a-SiO₂, one NO molecule, single-cell bottleneck in a ring containing 7 silicon and 7 oxygen atoms, center-to-nearest-atom distance 2.07 Å in the pristine glass, closest approach 2.58 Å between N and O; r2SCAN on r2SCAN+rVV10 geometries (remark: not checked against measurements; a learned potential made the glass; the search can miss sites where the gas takes an electron or reacts); barrier to permeation (highest point of the easiest path through the glass, relative to the free gas) 0.78 eV; barrier to diffusion (highest point of the easiest path through the glass, relative to the lowest site) 0.90 eV
IrO₂ (space group P4₂/mnm), F bound to the O vacancy, F adjacent to 3 Ir and 1 O; RPBE on rescaled r2SCAN geometries (remark: not checked against measurements); binding energy of interstitial F to the vacancy (positive if they attract, without zero-point energy) 5.04 eV; binding energy of interstitial F to the vacancy (positive if they attract, with zero-point energy from r2SCAN) 5.05 eV
HfO₂:Ga,P (9.38 and 9.38 cat%, respectively) in the monoclinic P21/c phase, stress-free, Hf₂₆Ga₃P₃O₆₄ SQS supercell, one configuration; LDA (remark: not checked against measurements); mean optical permittivity 4.71
amorphous InGaZnO4 of low density (5.53 g/cm³), Ga atom (bonded to 4 O at 1.80 to 1.87 Å), defect-free, quenched sample 3; r²SCAN (remark: such values missed their lab check; a learned potential made the glass); quadrupole coupling C_Q of ⁷¹Ga 13.9 MHz; field-gradient asymmetry η 0.41